Calculated properties

Compound & Space group & Functional & Remark & Formation enthalpy [eV per atom] \\
\hline
monoclinic HgGaAlTe2Se2 & No. 5 & PBEsol & - & -0.43 \\
rhombohedral SrInGaSnO6 & No. 146 & SOGGA & doubtful: it includes the strain energy of another functional's geometry & -1.99 \\
rhombohedral ZnCd4S2Te3 & No. 160 & SCAN+rVV10 & doubtful: it includes the strain energy of another functional's geometry & -0.55 \\
Pb4S2SeTe & P4mm & r2SCAN & - & -0.60 \\